Computed values

[PBEsol] HfO₂:Y (Pca2₁, 6.25% cation-site substitution, 1.56% of O sites vacant for charge balance), (111) film at +3% biaxial strain, one quasi-random Hf30Y2O63 cell, single domain, axis 1 the long one and 3 along the polarization as counted from fluorite (remark: not checked against measurements): piezoelectric coefficient e31 = -3.92 C/m², piezoelectric coefficient e32 = -2.54 C/m², piezoelectric coefficient e15 = -0.61 C/m², piezoelectric coefficient e24 = 0.70 C/m²
[PBEsol] polar orthorhombic (Pca21) HfO2 with Ce on 6.25% of the cation sites, (001) film at -3% biaxial strain, one quasi-random Hf30Ce2O64 cell, single domain, axis 1 the long one and 3 along the polarization as counted from fluorite (remark: not checked against measurements): piezoelectric coefficient e31 = -0.62 C/m², piezoelectric coefficient e32 = -1.50 C/m², piezoelectric coefficient e15 = 0.09 C/m², piezoelectric coefficient e24 = 0.90 C/m²
[r²SCAN+rVV10] Gd–Si co-doped polar o-phase ZrO₂ (Pca2_1) with Gd on 6.25% and Si on 3.12% of cation sites, compensated by vacancies on 1.56% of O sites, stress-free, one quasi-random Zr29Gd2SiO63 cell, single domain, axis 1 the long one and 3 along the polarization as counted from fluorite (remark: not checked against measurements): piezoelectric coefficient e31 = -0.49 C/m², piezoelectric coefficient e32 = -1.26 C/m², piezoelectric coefficient e15 = 0.14 C/m², piezoelectric coefficient e24 = 0.89 C/m²
[r²SCAN+rVV10] HfO₂:Sc (Pca2₁, 6.25% cation-site substitution, 1.56% of O sites vacant for charge balance), (111) film at +3% biaxial strain, one quasi-random Hf30Sc2O63 cell, single domain, axis 1 the long one and 3 along the polarization as counted from fluorite (remark: not checked against measurements): piezoelectric coefficient e31 = -3.85 C/m², piezoelectric coefficient e32 = -2.31 C/m², piezoelectric coefficient e15 = -0.57 C/m², piezoelectric coefficient e24 = 0.66 C/m²
[r²SCAN+rVV10] wurtzite GaN with La on 33.3% of the cation sites, (0001) film at +2% biaxial strain, one quasi-random Ga32La16N48 cell, single domain (remark: not checked against measurements): piezoelectric coefficient e31 = -0.83 C/m², piezoelectric coefficient e15 = -0.64 C/m², piezoelectric stress constant e31,f of a clamped thin film = -1.61 C/m²
[LDA] Hf₀.₅Zr₀.₅O₂:Sc (Pca2₁, 12.5% cation-site substitution, 3.12% of O sites vacant for charge balance), (111) film at 0% biaxial strain, one quasi-random Hf14Zr14Sc4O62 cell, single domain, axis 1 the long one and 3 along the polarization as counted from fluorite (remark: not checked against measurements; the polar phase is strongly distorted): piezoelectric coefficient e31 = 0.95 C/m², piezoelectric coefficient e32 = -0.96 C/m², piezoelectric coefficient e15 = 0.35 C/m², piezoelectric coefficient e24 = 1.05 C/m²
[r²SCAN] ZrO₂:Gd (Pca2₁, 6.25% cation-site substitution, 1.56% of O sites vacant for charge balance), (001) film at -1% biaxial strain, one quasi-random Zr30Gd2O63 cell, single domain, axis 1 the long one and 3 along the polarization as counted from fluorite (remark: not checked against measurements): piezoelectric coefficient e31 = -0.30 C/m², piezoelectric coefficient e32 = -1.61 C/m², piezoelectric coefficient e15 = 0.03 C/m², piezoelectric coefficient e24 = 0.95 C/m²
[LDA] polar orthorhombic (Pca21) ZrO2 with Ga on 6.25% of the cation sites and compensating vacancies on 1.56% of the O sites, (111) film at -1% biaxial strain, one quasi-random Zr30Ga2O63 cell, single domain, axis 1 the long one and 3 along the polarization as counted from fluorite (remark: not checked against measurements; the polar phase is strongly distorted): piezoelectric coefficient e31 = 2.20 C/m², piezoelectric coefficient e32 = -2.59 C/m², piezoelectric coefficient e15 = 0.01 C/m², piezoelectric coefficient e24 = 1.83 C/m²